Computed values

hexagonal Sb2Te (P-3m1), along: 0 0 1
functional: r2SCAN+D4
ideal tensile strength: 1.1 GPa
tensile strain at the peak stress: 16 %

PdCd3 (I4/mmm)
functional: r2SCAN
net moment: 0.00 μB/atom

lanthanum silver tin sulfide La₃AgSnS₇ (No. 173), (101̄2) slab
functional: r2SCAN+rVV10
surface energy: 0.82 J/m2

calcium nickel antimonide Ca₅Ni₂Sb (No. 140), F interstitial (Fᵢ)
functional: r2SCAN
binding energy of one added F atom: 6.13 eV
volume that one added F atom takes up: -5.7 Å³
change of the cell's net moment with one F atom added: 0.10 μB

Sc₁₆HgGe₇Se₃₂ (No. 215), (100) slab
functional: r2SCAN
remark: may be polar
surface energy: 0.53 J/m2

silver chromium vanadium fluoride Ag₁₁CrV₁₂F₇₂ (No. 12)
functional: HSE06
computed band gap: 0.10 eV

AlSrSiN₃ (No. 4)
functional: r2SCAN
energy of formation: -1.47 eV/atom

cerium copper germanide CeCu₂Ge₂ (No. 139), (103) slab
functional: r2SCAN
adsorption energy of H by r2SCAN: -0.051 eV